Computed values

the aqueous cleavage of the Si-O bond of SiF3-OHf(OH)3 (a cluster model of a silicate of Hf) by F⁻ (3 further explicit waters, etchant at 1 mol/L, associative path) was studied in r2SCAN-D4/SMD//B3LYP-D4 (remark: this method missed its lab check; includes the metal's uptake of water; the metal may hold too few waters; forms with a further bridge, which can be much lower, were left out), where its Int3 adduct free energy vs. free reactants (25 °C) equals -64.6 kJ/mol, its ΔG‡ of TS4 (Si–O bond scission) measured from the separated reactants at 25 °C equals -27.6 kJ/mol and its relative free energy of the product complex (PC) at 25 °C, with the sum of the isolated reactants set to zero equals -47.6 kJ/mol.
the Si-H bond of SiH(NH<sub>2</sub>)<sub>2</sub>-H, a model cluster for hydrogen-rich nitride or polysilazane, oxidized by aqueous HO<sub>2</sub>⁻ (stepwise oxidative pathway, 1 M etchant, 3 added explicit waters) was studied in r2SCAN-D4/SMD//B3LYP-D4 (remark: this method missed its lab check), where its Int3 adduct free energy vs. free reactants (25 °C) equals -32.6 kJ/mol, its Gibbs energy of the fourth transition state relative to the separated reactants (H-O forms, Si-H breaks, O-O breaks and H transfer, 25 °C) equals 6.6 kJ/mol and its relative free energy of the product complex (PC) at 25 °C, with the sum of the isolated reactants set to zero equals -440.0 kJ/mol.
Within LC-ωPBE-D3(BJ)/SMD//B3LYP-D4, Ta–O bond cleavage in TaO(OH)<sub>2</sub>-OTaO(OH)<sub>2</sub> (Ta<sub>2</sub>O<sub>5</sub> cluster model) by two HF molecules in aqueous solution (pathway with the new ligand coordinating to the metal first, 3 additional explicit waters, preformed etchant complex at 1 mol/L) (remark: this method missed its lab check; includes the metal's uptake of water; the metal may hold too few waters; forms with a further bridge, which can be much lower, were left out) is found to have a relative Gibbs energy of IM3 (bond unbroken, new non-aqua ligand on the metal center, separated reactants = 0, 25 °C) of -152.2 kJ/mol.
Within ωB97M-V/C-PCM//B3LYP-D4, bond-breaking attack by aqueous H<sub>2</sub>O<sub>2</sub>, whose O–O bond stays intact, on the Ti–O bond of the Ti-silicate model cluster Ti(OSiH<sub>3</sub>)<sub>2</sub>(OH)–OSiH<sub>3</sub> (3 extra explicit H2O, [etchant] = 1 M, incoming ligand coordinates to the metal first) (remark: this method missed its lab check; includes the metal's uptake of water; the metal may hold too few waters; forms with a further bridge, which can be much lower, were left out) is found to have a relative Gibbs energy of IM3 (bond unbroken, new non-aqua ligand on the metal center, separated reactants = 0, 25 °C) of 21.6 kJ/mol, a fourth-intermediate Gibbs energy measured from the separated reactants, with the bond whole and a new group other than water on the metal, 25 °C of 9.0 kJ/mol, a Gibbs energy of the fifth intermediate relative to the separated reactants (with the bond whole and a new group other than water on the metal, 25 °C) of 1.7 kJ/mol, a Gibbs free energy at 25 °C of the fifth transition structure (breaking Ti–O bond) referenced to the infinitely separated reactants of 15.8 kJ/mol and a relative free energy of the product complex (PC) at 25 °C, with the sum of the isolated reactants set to zero of 7.7 kJ/mol.
the H<sub>3</sub>PO<sub>4</sub>-facilitated rupture of the Si–N linkage SiF<sub>2</sub>-NH by H2O in a cyclic SiF<sub>2</sub>NH(SiH<sub>2</sub>NH)<sub>3</sub> cluster model of silicon nitride under aqueous conditions (3 extra explicit H2O, [etchant] = 1 M, associative pathway) was studied in PBE0-D3(BJ)/SMD//B3LYP-D4 (remark: this method missed its lab check), where its Int3 adduct free energy vs. free reactants (25 °C) equals 14.2 kJ/mol, its relative Gibbs energy of TS4 (hydrogen transfer, 25 °C, separated reactants taken as zero) equals 27.9 kJ/mol, its ΔG for forming the fourth intermediate, an adduct, from the isolated reactants at 25 °C equals -12.7 kJ/mol, its Gibbs free energy of the fifth intermediate (adduct) relative to the separated reactants at 25 °C equals -29.0 kJ/mol, its relative Gibbs energy of adduct IM6 at 25 °C (separated reactants = 0) equals 20.2 kJ/mol and its ΔG(TS7) vs. separated reactants, Si–O bond breaking, T = 25 °C equals 44.2 kJ/mol.
Within ωB97M-V/SMD//B3LYP-D4, the breaking of the Sc-O bond in a cluster model of Sc<sub>2</sub>O<sub>3</sub>, ScCl<sub>2</sub>(H<sub>2</sub>O)-OSc(OH)<sub>2</sub>(H<sub>2</sub>O), on reaction with HF<sub>2</sub>⁻ in the aqueous phase (3 extra explicit H2O, [etchant] = 1 M, incoming ligand coordinates to the metal first) (remark: this method missed its lab check; includes the metal's uptake of water; the metal may hold too few waters; forms with a further bridge, which can be much lower, were left out) is found to have a relative Gibbs energy of IM3 (bond unbroken, new non-aqua ligand on the metal center, separated reactants = 0, 25 °C) of -138.1 kJ/mol, a ΔG‡ of TS4 (Sc–O bond scission) measured from the separated reactants at 25 °C of -119.2 kJ/mol and a relative free energy of the product complex (PC) at 25 °C, with the sum of the isolated reactants set to zero of -149.7 kJ/mol.
Within ωB97M-V/C-PCM//B3LYP-D4, the aqueous cleavage of the Si-O bond of SiF3-OZr(OH)3 (a cluster model of a silicate of Zr) by HF2⁻ (3 further explicit waters, etchant at 1 mol/L, associative path) (remark: this method missed its lab check; includes the metal's uptake of water; the metal may hold too few waters; forms with a further bridge, which can be much lower, were left out) is found to have an Int3 adduct free energy vs. free reactants (25 °C) of -109.0 kJ/mol, a ΔG‡ of TS4 (Si–O bond scission) measured from the separated reactants at 25 °C of -57.8 kJ/mol and a relative free energy of the product complex (PC) at 25 °C, with the sum of the isolated reactants set to zero of -66.7 kJ/mol.
Within ωB97M-V/C-PCM//B3LYP-D4, the aqueous cleavage of the Si-N bond of Si(NHSiH3)(NH2)2-NHSiH3 (a cluster model of silicon nitride) by H3PO4 with H3O⁺ (3 further explicit waters, etchant at 1 mol/L, its parts already together, associative path) (remark: this method missed its lab check) is found to have an Int3 adduct free energy vs. free reactants (25 °C) of -52.8 kJ/mol, a ΔG‡ of TS4 (Si–N bond scission) measured from the separated reactants at 25 °C of -41.0 kJ/mol and a relative free energy of the product complex (PC) at 25 °C, with the sum of the isolated reactants set to zero of -112.6 kJ/mol.
the wet-etch step in which aqueous H<sub>2</sub>O<sub>2</sub> breaks the V-O bond of the V<sub>2</sub>O<sub>5</sub> cluster model VO(OH)<sub>2</sub>-OVO(OH)<sub>2</sub> while keeping its own O-O bond (3 extra explicit H2O, [etchant] = 1 M, incoming ligand coordinates to the metal first) was studied in ωB97M-V/SMD//B3LYP-D4 (remark: this method missed its lab check; includes the metal's uptake of water; the metal may hold too few waters; forms with a further bridge, which can be much lower, were left out), where its relative Gibbs energy of IM3 (bond unbroken, new non-aqua ligand on the metal center, separated reactants = 0, 25 °C) equals -5.5 kJ/mol, its ΔG‡ of TS4 (V–O bond scission) measured from the separated reactants at 25 °C equals 32.7 kJ/mol and its relative free energy of the product complex (PC) at 25 °C, with the sum of the isolated reactants set to zero equals 17.1 kJ/mol.
the reaction SiF<sub>3</sub>-OGa(OH)<sub>2</sub>(H<sub>2</sub>O) + OH⁻ (aqueous Si–O cleavage, Ga silicate cluster model) (3 extra explicit H2O, [etchant] = 1 M, associative pathway) was studied in PBE0-D3(BJ)/SMD//B3LYP-D4 (remark: this method missed its lab check; includes the metal's uptake of water; the metal may hold too few waters; forms with a further bridge, which can be much lower, were left out), where its Int3 adduct free energy vs. free reactants (25 °C) equals -66.9 kJ/mol and its relative free energy of the product complex (PC) at 25 °C, with the sum of the isolated reactants set to zero equals -67.7 kJ/mol.
HF/HCl attack on the Si–N bond of Si(OSiH<sub>3</sub>)(NH<sub>2</sub>)<sub>2</sub>–NHSiH<sub>3</sub> (SiON cluster model) in water (1 M pre-complexed etchant, +3 explicit H2O, associative route) was studied in LC-ωPBE-D3(BJ)/SMD//B3LYP-D4 (remark: this method missed its lab check), where its Int3 adduct free energy vs. free reactants (25 °C) equals -135.6 kJ/mol, its ΔG‡ of TS4 (Si–N bond scission) measured from the separated reactants at 25 °C equals -98.4 kJ/mol and its relative free energy of the product complex (PC) at 25 °C, with the sum of the isolated reactants set to zero equals -124.2 kJ/mol.